When 2H-MoTe2 (P63/mmc) with Ge on 2.08% of the Te sites (5.4×10²⁰ cm⁻³) (bulk layered crystal, periodic array of neutral dopants, at the undoped r2SCAN+rVV10 lattice, no spin-orbit coupling) is calculated with r²SCAN on r²SCAN+rVV10 geometries (remark: not checked against measurements), the E_c(K) − E_CBM in the undoped host is 0.139 eV, the doped-minus-undoped energy of the conduction valley at K relative to the conduction band edge is 0.003 eV, the energy depth of the K valence valley under the valence band edge, undoped host is 0.071 eV and the change upon doping in how far the K valence valley lies below the VBM is 0.002 eV.